First-principles data

the study of doping limits (r²SCAN, against HSE06's band edges) predicts that TeO3 (tellurium trioxide) [R-3c] has a n-type doping limit below the conduction-band bottom of -2.06 eV, a p-type doping limit above the valence-band top of 1.03 eV and a lower doping limit of -2.06 eV.
the study of doping limits (r²SCAN+rVV10, against HSE06's band edges) gives Zn2Cd2Te3Se [C2] a n-type doping limit below the conduction-band bottom of -0.11 eV and a p-type doping limit above the valence-band top of -0.37 eV.